Calculations on TiIrSi in Pnma with r²SCAN yield a percent expansion of the a axis for 1% volume expansion of 0.41, a relative change in lattice constant b (%) for a volume expansion of 1% of 0.34 and a percent change in lattice parameter c per 1% change in volume of 0.25.
Calculations on Pb4ZrTi3O12 (PZT 25/75) in I4mm, no. 107 with r²SCAN yield a percent expansion of the a axis for 1% volume expansion of -0.11 and a percent change in lattice parameter c per 1% change in volume of 1.22.